Task: estimate the SCAN result for Ag8Ni [I4/mmm] (remark: doubtful: the k-mesh, or the interpolation on it, may be too coarse).
Answer: mean density of states in a window of roughly ±0.2 eV centred on E_F 0.319 states/eV per atom

Q: What does BLYP give for WZr2Ge6 [C222]?
A: The mean density of states in a window of roughly ±0.2 eV centred on E_F is 0.350 states/eV per atom.

Task: estimate the rev-vdW-DF2 result for In3B2AsSb4 [Imm2].
Answer: mean density of states in a window of roughly ±0.2 eV centred on E_F 0.153 states/eV per atom

Task: estimate the SCAN result for monoclinic niobium(IV) telluride.
Answer: mean density of states in a window of roughly ±0.2 eV centred on E_F 0.407 states/eV per atom

Q: What does r²SCAN give for In4SbSe3 [I4/mmm] (+0.5% (001) biaxial strain)?
A: The mean density of states in a window of roughly ±0.2 eV centred on E_F is 0.358 states/eV per atom, the energy relative to the unstrained structure is 0.340 meV atom⁻¹ and the direction-averaged in-plane stress σ_ip (positive for tension) is 0.498 GPa.

Task: estimate the HSE06 result for GaTi3C [Pm-3m].
Answer: mean density of states in a window of roughly ±0.2 eV centred on E_F 0.443 states/eV per atom, VRH shear modulus G 112.8 GPa, isotropic Young's modulus in the Voigt–Reuss–Hill (VRH) scheme 278.0 GPa, elastic stiffness constant C11 369.9 GPa, elastic stiffness constant C12 74.64 GPa and elastic stiffness constant C44 94.15 GPa

Task: estimate the LDA result for TiTaO4 [I-4m2].
Answer: mean density of states in a window of roughly ±0.2 eV centred on E_F 0.752 states/eV per atom, spin polarization P close to the Fermi level 81.36 % and largest local spin magnetic moment μ_spin 0.475 μ_B

Task: estimate the LAK result for Nb3Al [Immm] (lattice parameters set to AlW3 values).
Answer: mean density of states in a window of roughly ±0.2 eV centred on E_F 0.913 states/eV per atom and average Fermi velocity 3.662 10⁵ m/s

Task: estimate the r²SCAN-L result for TiWTe4 [Cm].
Answer: mean density of states in a window of roughly ±0.2 eV centred on E_F 0.662 states/eV per atom

Q: What does r²SCAN give for NiPtMoMn [Pmmm] (lattice parameters set to VMoPtNi values) (remark: doubtful)?
A: The mean density of states in a window of roughly ±0.2 eV centred on E_F is 0.586 states/eV per atom, the average Fermi velocity is 2.921 10⁵ m/s, the spin polarization P close to the Fermi level is -43.38 % and the largest local spin magnetic moment μ_spin is 3.131 μ_B.

Q: What does v2-sregTM give for δ′-dititanium nitride [I4_1/amd] (+0.75% (110) biaxial strain)?
A: The mean density of states in a window of roughly ±0.2 eV centred on E_F is 0.429 states/eV per atom.

Task: estimate the vdW-DF2 result for WTa2S4Se2 [P-6m2].
Answer: mean density of states in a window of roughly ±0.2 eV centred on E_F 0.622 states/eV per atom